- intrinsic stacking fault on (1 1 1) with displacement vector 1/6[1 1 -2] in fcc Cu: r2SCAN radius of the largest interstitial hole, to the nearest nucleus 1.79 Å
- hexagonal Ru (P6_3/mmc, No. 194), foreign Si atom on the (0001) crystal face, close-packed B step with a triangular microfacet, on unreconstructed stepped (01-19) with terraces averaging 10.5 Å wide between alternating A- and B-type steps, one Si every 8.1 Å along the step: r2SCAN+rVV10 on rescaled PBEsol geometries (remark: not checked against measurements) binding energy to the step (from its best terrace site to its best step site, positive if it gathers at steps) 0.35 eV, change in the step energy per length (on moving the Si from the terrace to the step) -43 meV/Å, log10 of the ratio of its best step site's occupancy to its best terrace site's (dilute Boltzmann estimate at 25 °C) 5.9, log10 of the ratio of its best step site's occupancy to its best terrace site's (dilute Boltzmann estimate at 200 °C) 3.7, log10 of the ratio of its best step site's occupancy to its best terrace site's (dilute Boltzmann estimate at 400 °C) 2.6
- GaSb, point defect Si_{i}, Δμi = 0 for all elements, relative to the elemental phases: r2SCAN+rVV10 with HSE06 band edges (remark: an unsure finite-size correction; a lower state may be missing; not checked against measurements) formation energy with Fermi level in mid gap 3.40 eV, most stable charge with Fermi level in mid gap 2 e
- interstitial N2 molecule in amorphous In-Ga-Zn oxide (In:Ga:Zn = 1:2:1), site: beside a void, species at charge 0: N2 molecule, metal bonds: none for one N and Zn at 2.46 Å for the other, Fermi level: CBM, reference: N2 gas: DD-PBE0 (remark: a learned potential made the glass; not checked against measurements; without dispersion; one site in one model) formation energy (charge 0) 0.82 eV
- Si(100)-(2×1), with one OH and one H on each dimer, and every OH on the same side of the row, C atom (in C6H19N3Sn; bonded to 3 H and N; one of 6 alike) of reacted Sn(NMe2)4 (split into C6H19N3Sn (with H from the slab, on Si) and C2H6N (on Si)), coverage 0.85 per nm²: HSE06 ΔSCF on r2SCAN+rVV10 geometries (remark: its lab check passed, but had no case like this; other products may be lower) core-level C 1s binding energy (from the vacuum level of the adsorbate-free surface, calibrated to one measured line) 290.57 eV
- gas-phase dissociative ionization e⁻ + Zn(iPr) → Zn + iPr⁺ + 2 e⁻: CCSD(T)//ωB97X-D3(BJ) (remark: not checked against measurements) thermochemical threshold energy at 0 K 7.83 eV
- gaseous Ti(NMe2)3(dmae), dmae: 2-dimethylaminoethoxo: PBE0-D3(BJ) shortest Ti-N distance (centre to ligand) 1.914 Å, longest Ti-N distance (centre to ligand) 2.635 Å, Ti-O distance (centre to ligand) 1.853 Å, intrinsic atomic orbital charge on the central Ti 1.38 e, Bader charge on the central Ti 2.18 e
- Be/O co-substituted wurtzite AlN (8.33% of cation sites Be, 8.33% of anion sites O), σ = 0, monodomain, single SQS configuration, Al44Be4N44O4: LDA (remark: not checked against measurements) elastic constant C11 347 GPa, elastic constant C12 116 GPa, elastic constant C13 98 GPa, elastic constant C33 356 GPa, elastic constant C44 110 GPa
- gas-phase reaction OsO2 → OsO + O: a collision-limit estimate on ωB97M(2)//PBE0-D3(BJ) (remark: not checked against measurements; spin-orbit coupling is treated only roughly; a ground state's spin is unsure) log10 of an upper bound on the high-pressure rate constant in s⁻¹ (200 °C) -55.4, log10 of an upper bound on the high-pressure rate constant in s⁻¹ (300 °C) -42.9, log10 of an upper bound on the high-pressure rate constant in s⁻¹ (400 °C) -34.1
- amorphous SiO2 with 4.1 OH per nm², reaction CH3O3S* + H2O → MeSO3H + OH* at a full inhibitor layer of methanesulfonic acid (bound by MeSO3H + OH* → CH3SO3* + H2O; 3.4 per nm²), 1.45 nm² cell, gas at 10 Pa: transition-state theory on r2SCAN+rVV10 (remark: this method missed its lab check on layers' densities and losses; one patch of a glass that a learned potential made; the slab has a lower form) log10 of the rate constant of desorption of the gaseous product in s⁻¹ (250 °C) 11.1, log10 of the reaction probability per collision (250 °C) -7.8
- elementary step RhCl2* → RhCl* + Cl* on Si-covered Rh(111) with 15.9 preadsorbed Si atoms per nm², simulation cell of 1.01 nm² in the surface plane: optB88-vdW//rev-vdW-DF2 (remark: this method puts whole depositions too far uphill; a bond is so stretched that an adsorbate may be little more than its pieces) reaction energy (each species adsorbed separately) 0.02 eV
- InGaZnO4 quenched into the amorphous state at 270 K ps⁻¹, O atom (neighbours Ga at 1.87 Å (which has 5 O), In at 2.05 Å (5 O), In at 2.14 Å (6 O); 1.94 Å from the defect) at an O vacancy (charge +2; the missing O was bonded to 3 In; nearest metals In at 2.3 Å, In at 2.5 Å, In at 2.7 Å, In at 3.2 Å and Ga at 3.5 Å), broadening width 1 eV, energies corrected to reproduce the experimental peak in ZnO: r2SCAN with half a core hole (remark: such values missed their lab check; a learned potential made the glass) onset of the O K-edge absorption (where the cross-section reaches 0.25 Mb) 531.25 eV, centroid of the O K-edge absorption (over 528 to 548 eV) 539.05 eV, peak energy of the O K-edge absorption (1st of 3 peaks) 533.7 eV, peak energy of the O K-edge absorption (2nd of 3 peaks) 540.5 eV, peak energy of the O K-edge absorption (3rd of 3 peaks) 546.0 eV